Calculated properties

Compound & Symmetry & System & Method & Remark & Result \\
\hline
Ta2VB6 & R-3m & - & DFT (PBE) & - & cell volume per atom 9 Å^3/atom \\
Ru3IrO8 & P2/m & - & AM05 & - & DOS near EF (about ±0.4 eV) 0.566 states/eV per atom \\
ordered Ga1.5Al0.5O3 & Cm & V(O)[0] defect (site 5 of 6), 30-atom supercell, referenced to the pure elements & MACE-MPA-0 (machine-learned potential) & - & ΔEf 5.8 eV \\
Al4N3F3 & C2 & - & PET-MAD-S 1.6 (machine-learned potential) & without LO-TO splitting & highest phonon wavenumber at q = 0 (without LO–TO splitting) 852 cm-1 \\
ordered In0.5Al0.5Sb (11-20) surface & R3m & film 6.8 angstroms in thickness & DFT (PBE) & - & electron affinity χ 4.6 eV \\
ordered Zr0.25Ti0.75MoSi2 & C2 & Ti(Mo)[0] defect (next to 6 Si), 32-atom simulation cell & DFT (PBEsol) & - & DOS near EF (about ±0.4 eV) 0.641 states/eV per atom \\
TiSnSe4 & P-3m1 & V(Se)[0] defect (next to 3 Ti), 24-atom supercell, referenced to the pure elements & rSCAN & doubtful: it includes the strain energy of another functional's geometry & ΔEf 2.5 eV \\
BiSb5Te5Se & P3m1 & - & DFT-LDA & - & cell volume per atom 31 Å^3/atom \\
MgSnN2 & P3m1 & (11-20) surface, 3.5 Å film & DFT (PBE) & - & E_vac − E_VBM 5.5 eV \\
ordered ScSbS1.5Te1.5 & - & 2D slab & DFT (PBEsol) & - & cell length a 3.913 Å; lattice constant b 7.005 Å; mean nearest-neighbor separation 2.674 Å; thickness d from the bottommost to the topmost atom 6.701 Å; mean nearest-neighbour (NN) distance of sulfur for a coordination number of 3 2.607 Å \\
HgSnN2 & P3m1 & - & PET-OMat-S (machine-learned potential) & - & second-order elastic constant C44 29.99 GPa; νH 0.344; polycrystalline longitudinal elastic wave velocity vl 4.099 km s⁻¹; speed of sound (shear waves, polycrystal) 2.000 km s⁻¹; Debye temperature from elastic wave velocities 260.3 K \\
monoclinic InSe & C2/m & - & PBE+D3 & doubtful: it relaxed to a cell whose proportions differ from the given one's by over 8% & cell volume per atom 28 Å^3/atom \\
WIrO4 (001) surface & P2_1/c & film 7.8 angstroms in thickness & DFT (PBE) & - & surface energy 1.1 J/m^2 \\
ordered W0.5Mo0.5Se2 & - & 2D slab & rVV10 & - & calculated electronic band gap 1.5 eV \\
Ga2AlAs3 (11-20) surface & P3m1 & film 8.1 angstroms in thickness & DFT (PBE) & - & electron affinity χ 4.0 eV \\
PtNi3Al4 & P4/mmm & - & WC & - & DOS near EF (about ±0.4 eV) 0.411 states/eV per atom \\
HfTaNbN3 & Cm & - & DFT-LDA & - & calculated electronic band gap 0.0 eV \\
CsRbPdCl6 & F-43m & neutral Rb vacancy, 36-atom cell & DFT (PBEsol) & doubtful & total spin moment per cell 0.994 μB \\
ordered PbHf0.5Zr0.5O3 & R3m & - & DFT (PBEsol) & - & directionally averaged hole effective mass (harmonic mean) 0.860 m0 \\
LuTlSe2 & R-3m & neutral Se vacancy, 28-atom cell, from the pure elements & MACE-MPA-0 (machine-learned potential) & - & ΔEf 3.3 eV \\
TiNbSi4 & F222 & - & DFT (PBE) & - & DOS near EF (about ±0.2 eV) 0.256 states/eV per atom \\
Se & P3121 & neutral Se vacancy, 27-atom cell, from the pure elements & DFT (PBEsol) & - & ΔEf 1.2 eV \\
ordered In0.4Ga0.6As0.6Sb0.4 & R3m & - & SevenNet-l3i5 (machine-learned potential) & - & second-order elastic constant C44 15.54 GPa; νH 0.322; empirically estimated Vickers hardness 2.658 GPa \\
In2Ga4Se3S3 & - & 2D slab & MACE-MPA-0 (machine-learned potential) & - & mixing energy relative to isostructural In2SeS and Ga2SeS sheets 6.840 meV/atom \\
PtTe & R-3m & Pt(Te)[0] defect, 28-atom simulation cell & DFT (PBEsol) & - & average displacement of first-nearest-neighbor atoms away from the defect site -0.247 Å; maximum host-atom displacement 0.257 Å \\
MgCdS2 & P3m1 & (11-20) surface, 6.0 Å film & DFT-LDA & - & electron affinity χ 3.9 eV \\
MoSSe & P6_3mc & 2D slab, number of layers: 2 & optB88-vdW & doubtful & E_vac − E_VBM 4.7 eV \\
Ni3In2Bi2 (001) surface & C2/m & film 10.5 angstroms in thickness & DFT (PBE) & - & work function 3.9 eV \\
jacutingaite Pt2HgSe3 & - & V(Se)[0] defect, 36-atom supercell, referenced to the pure elements & MACE-MPA-0 (machine-learned potential) & - & ΔEf 2.1 eV \\
ordered WSi0.5Ge1.5 (010) surface & Amm2 & film 7.0 angstroms in thickness & DFT (PBE) & - & work function 4.4 eV \\
ordered Ga0.5Al0.5Sb0.5As0.5 & R3m & - & r2SCAN meta-GGA & - & cell length a 4.176 Å; cell parameter along the c axis 20.53 Å; density 4.714 g/cm³; mean nearest-neighbor separation 2.512 Å; minimum atomic pair distance r_min 2.465 Å \\
ordered Sn0.25Ge0.25Si0.5O2 & Cmmm & V(Si)[0] defect, 24-atom simulation cell & PW91 & doubtful: the moment doesn't fit the electron count, so bands are partly filled on this k-mesh & total spin moment per cell 3.882 μB; largest on-site spin moment 0.499 μB \\